Computed values

Calculations on Hf on In's site next to interstitial O in bixbyite In2O3 (space group Ia-3) (charge 0, spin 1/2, on the In site with 6 O at a mean 2.19 Å, about C1 symmetry, nucleus: O with 3 In at 2.11 to 2.23 Å and 1 Hf at 2.16 Å, 2.49 Å from the atom with the most spin) with HSE06 (remark: this charge is never the stable one) yield an isotropic hyperfine parameter a for ¹⁷O of -6.87 MHz, a uniaxial hyperfine constant b of the oxygen-17 nucleus (A∥ = a + 2b) of -4.30 MHz, an eQV_zz/h at the ¹⁷O nucleus of -0.98 MHz, a ηQ of 0.76, a N↑ − N↓ in the atom's Voronoi cell of 0.022 electrons and a site-projected net spin of s character (PAW sphere) of 0.001 electrons.